DFT results

diamond (carbon), divacancy, charge -1, spin 1/2, about Cs symmetry, nucleus: C with 3 C at 1.50 Å, with the most spin, mean of 2 alike
functional: HSE06
remark: may be spin-contaminated
principal ¹³C hyperfine value (smallest in size): 224 MHz
principal ¹³C hyperfine value (middle in size): 225 MHz
principal ¹³C hyperfine value (largest in size): 385 MHz
core-polarization part of the isotropic ¹³C hyperfine coupling: -59.2 MHz